DFT results

We ran r²SCAN on the Ni-Au-Zn compound Ni2AuZn4 in No. 139 and found that its theoretical energy gap is 0.0 eV. When pyrochlore Bi2Rh2O7 is calculated with r²SCAN, the unscreened Drude plasma frequency ħω_p is 2.27 eV, the lowest plasmon excitation energy is 8.93 eV, the solar-weighted absorptance of an optically thick sample is 70 %, the daylight transmission at 10 nm thickness is 77 % and the avg. Im ε_inter for λ from 800 to 2500 nm is 8.3. We ran r²SCAN on the Zr-Pt-Au compound Zr2Pt2Au in No. 127 and found that its NN Zr–Pt separation is 2.69 Å and its NN Pt–Au separation is 2.94 Å. We ran r2SCAN+rVV10 on K2ReBr2Cl4 in C2/m and found that its atomic volume is 27 Å³/atom. When the Ba-Rh-Pt-In compound BaRhPt2In4 in No. 166 is calculated with r²SCAN, the imaginary part of the interband dielectric function at 3 eV is 8.6 and the imaginary part of the interband dielectric function at 5 eV is 7.2. We ran r²SCAN on Ho5Si3C in No. 193 and found that its average QTAIM atomic volume of Ho is 16.8 Å³, its average QTAIM atomic volume of Si is 31.2 Å³ and its average QTAIM atomic volume of C is 16.6 Å³. We ran r2SCAN+rVV10 on C24H20Cd2Cl2N12O2 in P-1 and found that its elastic stiffness C45 is 0.1 GPa, its elastic stiffness C46 is -1.9 GPa and its elastic stiffness C56 is -0.3 GPa. When the Mn-Pd-Zn compound MnPd3Zn2 in No. 65 is calculated with r²SCAN, the NN Pd–Zn separation is 2.62 Å and the NN Mn–Pd separation is 2.69 Å. When Cu2GeTeSe2 in No. 44 is calculated with r²SCAN, the reflectivity (450 nm) is 33 %, the reflectivity (550 nm) is 33 %, the reflectivity (633 nm) is 29 % and the reflectivity (650 nm) is 29 %. We ran r2SCAN+rVV10 on BiSbS3 in No. 12 and found that its in-plane conduction-band effective mass is 0.76 m0, its conduction-band density-of-states effective mass is 1.9 m0, its 300 K effective density of conduction-band states NC is 6.7e+19 cm^-3, its spacing of the two lowest CBs is 0.53 eV, its hole effective mass mh* is 0.60 m0 and its in-plane hole effective mass is 1.1 m0. When the Ba-Ca-Mg compound BaCa3Mg4 in No. 123 is calculated with r²SCAN, the ωp is 3.71 eV, the Fermi velocity vF (rms) is 4.62 ×10⁵ m/s, the ρ0 × λ is 17.7 ×10⁻¹⁶ Ω m², the minimum plasma energy ħω_p is 3.69 eV, the maximum plasma energy ħω_p is 3.72 eV and the ρλ product along the best axis is 17.2 ×10⁻¹⁶ Ω m². We ran r²SCAN on Sr5LaIn6 in Cmmm and found that its absorption cross section per unit volume of a small sphere in water from 400 to 700 nm is 24 μm²/μm³ and its absorption cross section per unit volume of a small sphere in water from 700 to 1350 nm is 6.8 μm²/μm³. We ran r2SCAN+rVV10 on C8H20Cl4N2Pb in No. 14 and found that its NN N–H separation is 1.03 Å, its NN H–C separation is 1.09 Å, its NN H–Cl separation is 2.14 Å and its NN Pb–Cl separation is 2.86 Å. We ran r²SCAN on dysprosium copper sulfide (DyCuS2) in No. 62 and found that its NN Cu–S separation is 2.29 Å and its NN Dy–S separation is 2.66 Å. We ran r²SCAN on KPaNb2O8 in P-3m1 and found that its hull distance is 122 meV/atom, its energy of cohesion is 6.58 eV/atom, its crystallographic density Dx is 4.19 g/cc and its ΔHf (incl. SOC) is -3.020 eV/atom. We ran r2SCAN+U on LaYNpO6 in P-31c and found that its Np 6d electron count per atom (filled states) is 1.6, its occupied Np 6d band center relative to the valence band maximum is -3.10 eV, its Np 5f electron count per atom (filled states) is 3.5, its occupied Np 5f band center relative to the valence band maximum is -1.34 eV, its O 2p electron count per atom (filled states) is 4.7 and its occupied O 2p band center relative to the valence band maximum is -1.94 eV.